* clean (100)-oriented TiN surface, reaction C4H10N* → C4H8 + NH2* at a full inhibitor layer of butylamine (bound by BuNH2 → C4H10N* + ½ H2; 5.6 per nm²), 1.78 nm² surface unit cell: transition-state theory on optB88-vdW//r2SCAN+rVV10 (remark: r2SCAN+rVV10 missed its lab check on layers' densities and losses; with estimated vibrations) log10 of the net rate per site in s⁻¹, ignoring competing reactions (150 °C) -15.4, log10 of the net rate per site in s⁻¹, ignoring competing reactions (250 °C) -10.0, log10 of the net rate per site in s⁻¹, ignoring competing reactions (350 °C) -6.4, log10 of the net rate per site in s⁻¹, ignoring competing reactions (450 °C) -3.8
* a-Al$_{2}$O$_{3}$ slab with 7.2 surface OH per nm², reaction [C6H5FN]* + MoCl5 → Cl* + [C6H5FN]MoCl4 at a full inhibitor layer of FC6H4NH2 (bound by FC6H4NH2 + OH* → C6H5NF* + H2O; 3.6 per nm²), in-plane cell area 1.11 nm², pressure of the gas 10 Pa: transition-state theory on HSE06-D3(BJ)//r2SCAN+rVV10 (remark: not checked against measurements; from a constrained structure, not a true saddle; in the adsorbed product the ligand only bridges to the surface; one patch of a glass that a learned potential made; the adsorbed precursor is ionized, so this holds only at about one per cell; the constraint may raise the top; the slab has a lower form; with estimated vibrations) log10 of the net rate per site in s⁻¹, ignoring competing reactions (250 °C) -8.2, log10 of the net rate per site in s⁻¹, ignoring competing reactions (400 °C) -6.8, log10 of the net rate per site in s⁻¹, ignoring competing reactions (550 °C) -6.0
* amorphous SiO2 with 4.1 OH per nm², reaction O-[C3H9Si]* + Al(iBu)3 → O-Al(iBu)2* + [C3H9Si]iBu (Al(iBu)3 = triisobutylaluminium) at a full inhibitor layer of (dimethylamino)trimethylsilane (bound by SiMe3(NMe2) + H* → SiC3H9* + C2H7N; 2.8 per nm²), 1.45 nm² cell, gas at 10 Pa: transition-state theory on optB88-vdW//r2SCAN+rVV10 (remark: not checked against measurements; from a constrained structure, not a true saddle; one patch of a glass that a learned potential made; the slab has a lower form; with estimated vibrations) log10 of the net rate per site in s⁻¹, ignoring competing reactions (150 °C) -19.2, log10 of the net rate per site in s⁻¹, ignoring competing reactions (250 °C) -16.3, log10 of the net rate per site in s⁻¹, ignoring competing reactions (350 °C) -14.3
* a-HfO$_{2}$ slab with 6.7 surface OH per nm², reaction O-H* + HfCl4 → O-HfCl3* + HCl at a full inhibitor layer of butanoic acid (bound by nPrCOOH + OH* → C4H7O2* + H2O; 5.0 per nm²), in-plane cell area 1.19 nm², pressure of the gas 10 Pa: transition-state theory on rev-vdW-DF2//r2SCAN+rVV10 (remark: not checked against measurements; a lower path may exist; from a constrained structure, not a true saddle; one patch of a glass that a learned potential made; the final products' energy is unknown; with estimated vibrations) log10 of the net rate per site in s⁻¹, ignoring competing reactions (150 °C) -36.5, log10 of the net rate per site in s⁻¹, ignoring competing reactions (250 °C) -29.7, log10 of the net rate per site in s⁻¹, ignoring competing reactions (350 °C) -25.1
* theta-TaN(0001), NH-terminated, with NH filling all sites of the next N layer, reaction N-H* + MoF6 → N-MoF5* + HF, in-plane cell area 0.89 nm², pressure of the gas 10 Pa: transition-state theory on optB88-vdW//r2SCAN+rVV10 (remark: r2SCAN+rVV10 missed its lab check on sticking probabilities; includes a rearrangement of the surface; its electronic state is in doubt) log10 of the net rate per site in s⁻¹, ignoring competing reactions (150 °C) -5.6, log10 of the net rate per site in s⁻¹, ignoring competing reactions (250 °C) -2.4, log10 of the net rate per site in s⁻¹, ignoring competing reactions (350 °C) -1.6, log10 of the net rate per site in s⁻¹, ignoring competing reactions (450 °C) -1.5
* clean W(110), reaction Mo(C6H6)2 → C12H11Mo* + H* (by C-H scission) at a full inhibitor layer of acetylacetone (enol) (bound by Hacac → C5H7O2* + ½ H2; 2.7 per nm²), in-plane cell area 1.48 nm², pressure of the gas 10 Pa: transition-state theory on optB88-vdW//r2SCAN+rVV10 (remark: not checked against measurements; a structure isn't fully relaxed; an unconfirmed saddle; assumes that the H is carried off; the top may be a constrained point on the way into the layer; with estimated vibrations) log10 of the net rate per site in s⁻¹, ignoring competing reactions (150 °C) -28.4, log10 of the net rate per site in s⁻¹, ignoring competing reactions (250 °C) -23.1, log10 of the net rate per site in s⁻¹, ignoring competing reactions (350 °C) -19.4
* clean Ru(0001), reaction Ru(acac)2(CO)2 → Ru(acac)2(CO)* + CO* (Ru(acac)2(CO)2 = bis(acetylacetonato)dicarbonylruthenium) at a full inhibitor layer of acetylacetone (enol) (bound by Hacac → C5H7O2* + ½ H2; 2.5 per nm²), in-plane cell area 1.57 nm², pressure of the gas 10 Pa: transition-state theory on r2SCAN+rVV10 (remark: not checked against measurements; a higher saddle may lie on the way; from a constrained structure, not a true saddle; other bonds change too; the product can fall back, so it assumes a further step that takes 1 s; with estimated vibrations) log10 of the net rate per site in s⁻¹, ignoring competing reactions (150 °C) -16.8, log10 of the net rate per site in s⁻¹, ignoring competing reactions (250 °C) -16.5, log10 of the net rate per site in s⁻¹, ignoring competing reactions (350 °C) -16.4
* clean Mo(110), reaction Mo(CO)6 → Mo(CO)6* (between the inhibitors) at a full inhibitor layer of 2,2,6,6-tetramethyl-3,5-heptanedione (enol) (bound by Hthd → C11H19O2* + ½ H2; 1.3 per nm²), in-plane cell area 1.54 nm², pressure of the gas 10 Pa: transition-state theory on rev-vdW-DF2//r2SCAN+rVV10 (remark: not checked against measurements; from a constrained structure, not a true saddle; the top may be a constrained point on the way into the layer; with estimated vibrations) log10 of the net rate per site in s⁻¹, ignoring competing reactions (150 °C) -0.2, log10 of the net rate per site in s⁻¹, ignoring competing reactions (250 °C) -0.7, log10 of the net rate per site in s⁻¹, ignoring competing reactions (350 °C) -1.1
* O-MoO$_{2}$Br*-bearing hydroxylated monoclinic ZrO$_{2}$($\bar{1}$11) (4.5 bridging OH per nm²), from O-H* + MoO$_{2}$Br$_{2}$ → O-MoO$_{2}$Br* + HBr, reaction MoO2Br* + H2 → (MoO2Br·H2)* (with its H-H bond parted), in-plane cell area 1.33 nm², pressure of the gas 10 Pa: transition-state theory on r2SCAN+rVV10 (remark: not checked against measurements; a structure isn't fully relaxed; the product can fall back, so it assumes a further step that takes 1 s; with estimated vibrations) log10 of the net rate per site in s⁻¹, ignoring competing reactions (150 °C) -16.3, log10 of the net rate per site in s⁻¹, ignoring competing reactions (250 °C) -14.1, log10 of the net rate per site in s⁻¹, ignoring competing reactions (350 °C) -13.8, log10 of the net rate per site in s⁻¹, ignoring competing reactions (450 °C) -13.5
* a-MoO$_{3}$ with 4.1 OH/nm² (Mo native oxide model), reaction C2H5O* + H2 → EtOH + H* at a full inhibitor layer of ethanol (bound by EtOH + OH* → C2H5O* + H2O; 3.4 per nm²), in-plane cell area 1.46 nm², pressure of the gas 10 Pa: transition-state theory on ωB97M-V//r2SCAN+rVV10 (remark: r2SCAN+rVV10 missed its lab check on layers' densities and losses; one patch of a glass that a learned potential made; the loss may only thin the layer) log10 of the net rate per site in s⁻¹, ignoring competing reactions (150 °C) -17.4, log10 of the net rate per site in s⁻¹, ignoring competing reactions (250 °C) -13.7, log10 of the net rate per site in s⁻¹, ignoring competing reactions (350 °C) -11.1, log10 of the net rate per site in s⁻¹, ignoring competing reactions (450 °C) -9.3
* bare Co(0001), reaction Ru(acac)3 → C15H20O6Ru* + H* (by C-H scission; Ru(acac)3 = tris(acetylacetonato)ruthenium), 1.47 nm² cell, gas at 10 Pa: transition-state theory on r2SCAN+rVV10 (remark: this method missed its lab check on sticking probabilities; a higher saddle may lie on the way; assumes that the H is carried off; crowded by its periodic images; the adsorbed molecule has a nearly broken bond; with estimated vibrations) log10 of the net rate per site in s⁻¹, ignoring competing reactions (150 °C) -1.1, log10 of the net rate per site in s⁻¹, ignoring competing reactions (250 °C) 1.3, log10 of the net rate per site in s⁻¹, ignoring competing reactions (350 °C) 2.9, log10 of the net rate per site in s⁻¹, ignoring competing reactions (450 °C) 3.8
* a-TiO$_{2}$ slab with 4.1 surface OH per nm², reaction Ru(acac)2(CO)2 → RuC12H14O6* (in which its C bonds to the surface's O; Ru(acac)2(CO)2 = bis(acetylacetonato)dicarbonylruthenium), in-plane cell area 1.46 nm², pressure of the gas 10 Pa: transition-state theory on rev-vdW-DF2//r2SCAN+rVV10 (remark: this method missed its lab check on sticking probabilities; a lower, reacted state exists; one patch of a glass that a learned potential made; the product can fall back, so it assumes a further step that takes 1 s; with estimated vibrations) log10 of the net rate per site in s⁻¹, ignoring competing reactions (150 °C) -15.1, log10 of the net rate per site in s⁻¹, ignoring competing reactions (250 °C) -15.6, log10 of the net rate per site in s⁻¹, ignoring competing reactions (350 °C) -15.9, log10 of the net rate per site in s⁻¹, ignoring competing reactions (450 °C) -16.1
* (0001)-oriented hexagonal La$_{2}$O$_{3}$ with a hydroxyl-terminated surface carrying 10.0 OH sites per nm², reaction MoCl5 → MoCl4* + Cl* at a full inhibitor layer of aniline (bound by aniline + OH* → C6H6N* + H2O; 3.3 per nm²), in-plane cell area 1.20 nm², pressure of the gas 10 Pa: transition-state theory on HSE06-D3(BJ)//r2SCAN+rVV10 (remark: not checked against measurements; a higher saddle may lie on the way; a surface atom is drawn up, over an unknown barrier; an unconfirmed saddle; other bonds change too; the adsorbed precursor is ionized, so this holds only at about one per cell; the inhibitors move aside, over an unknown barrier; the product can fall back, so it assumes a further step that takes 1 s; the slab has a lower form; the surface has many forms, and lower ones may exist; with estimated vibrations) log10 of the net rate per site in s⁻¹, ignoring competing reactions (250 °C) -4.3, log10 of the net rate per site in s⁻¹, ignoring competing reactions (400 °C) -6.4, log10 of the net rate per site in s⁻¹, ignoring competing reactions (550 °C) -7.8
* Si(100)-(2×1), with one H on each dimer atom, carrying the product of Mo(MeCp)(CO)2(NO) → Mo(MeCp)(CO)(NO)* + CO, reaction MoH(MeCp)(CO)(NO)* + H2 → MoH2(CO)(NO)* + MeCpH, in-plane cell area 1.18 nm², pressure of the gas 10 Pa: transition-state theory on rev-vdW-DF2//r2SCAN+rVV10 (remark: not checked against measurements; a lower path may exist; other bonds change too; the product can fall back, so it assumes a further step that takes 1 s) log10 of the net rate per site in s⁻¹, ignoring competing reactions (150 °C) -27.4, log10 of the net rate per site in s⁻¹, ignoring competing reactions (250 °C) -22.4, log10 of the net rate per site in s⁻¹, ignoring competing reactions (350 °C) -17.7, log10 of the net rate per site in s⁻¹, ignoring competing reactions (450 °C) -14.3
* amorphous WO3 with 4.1 OH per nm² (a model of tungsten's native oxide), carrying the product of O-H* + Mo(MeCp)(CO)2(NO) → O-Mo(CO)2(NO)* + MeCpH, reaction Mo(CO)2(NO)* + H2 → Mo(CO)(NO)(H2)* + CO, in-plane cell area 1.46 nm², pressure of the gas 10 Pa: transition-state theory on optB88-vdW//r2SCAN+rVV10 (remark: not checked against measurements; an approximate top, which may be no true saddle; includes a rearrangement of the surface; one patch of a glass that a learned potential made; the precursor's own reaction is doubtful) log10 of the net rate per site in s⁻¹, ignoring competing reactions (150 °C) -10.1, log10 of the net rate per site in s⁻¹, ignoring competing reactions (250 °C) -7.3, log10 of the net rate per site in s⁻¹, ignoring competing reactions (350 °C) -5.4, log10 of the net rate per site in s⁻¹, ignoring competing reactions (450 °C) -4.0
* bare Cu(111), reaction AlHMe2 → AlMe2* + H* (AlHMe2 = hydridodimethylaluminium) at a full inhibitor layer of aniline (bound by aniline → C6H6N* + ½ H2; 5.4 per nm²), 1.48 nm² cell, gas at 10 Pa: transition-state theory on rev-vdW-DF2//r2SCAN+rVV10 (remark: not checked against measurements; a lower path may exist; an inhibitor lifts off the surface, over an unknown barrier; assumes that the H is carried off; from a constrained structure, not a true saddle; includes a rearrangement of the surface; other bonds change too; the inhibitors move aside, over an unknown barrier; the top may be a constrained point on the way into the layer; with estimated vibrations) log10 of the net rate per site in s⁻¹, ignoring competing reactions (150 °C) -2.2, log10 of the net rate per site in s⁻¹, ignoring competing reactions (250 °C) -1.5, log10 of the net rate per site in s⁻¹, ignoring competing reactions (350 °C) -1.0